Simulation summary

| formula | space group | method | volume [Å³ per atom] |
|---|---|---|---|
| NbNi2 | I4/mmm | MS1 | 12.9 |
| YSnSi | Fdd2 | hybrid DFT (HSE06) | 24.0 |
| Pd$_2$PtAu$_7$Ag | Cm, monoclinic | DFT (PBEsol) | 16.5 |
| BaSrZnBi2 | Cmc21 | hybrid DFT (HSE06) | 35.9 |
| Zr$_2$C | R$\bar{3}$m, rhombohedral | r²SCAN+rVV10 | 17.2 |
| Nb4WSi3 | I4/mcm | MACE-MPA-0 (machine-learned potential) | 15.8 |
| LaScPt$_2$Zn | I$\bar{4}$m2, tetragonal | DFT (r2SCAN) | 20.9 |
| Tl$_2$Cu$_2$ZrS$_4$ | C2/m, monoclinic | DFT (PBEsol) | 20.2 |